First-principles data

1. hexagonal Sc3PdAl3Si2 [P-62m]: DFT-r2SCAN bulk modulus B0 115 GPa
2. triclinic C14H28CuN2O12S2 [P-1]: r²SCAN+rVV10 bulk modulus B0 19 GPa
3. monoclinic C4H4Li2O6 [Cc]: r²SCAN+rVV10 bulk modulus B0 34 GPa
4. Ni15Al4Si [P4/mmm]: DFT-r2SCAN bulk modulus B0 209 GPa
5. monoclinic V2MoO8 [C2/m]: DFT-r2SCAN bulk modulus B0 169 GPa
6. tetragonal YZr2Nb [P4/mmm]: DFT-r2SCAN bulk modulus B0 76 GPa
7. monoclinic Ca2In3Sn4 [C2/m]: DFT-r2SCAN bulk modulus B0 41 GPa
8. cubic LuBe13 [Fm-3c]: DFT-r2SCAN bulk modulus B0 115 GPa
9. rhombohedral Ba2Pd3In [R-3m]: DFT-r2SCAN bulk modulus B0 63 GPa
10. orthorhombic CoIr [Pmma]: DFT-r2SCAN bulk modulus B0 274 GPa
11. tetragonal La2MgZn4Si3 [P-4m2]: DFT-r2SCAN bulk modulus B0 81 GPa
12. orthorhombic NiAsS [Pmn2_1]: DFT-r2SCAN bulk modulus B0 104 GPa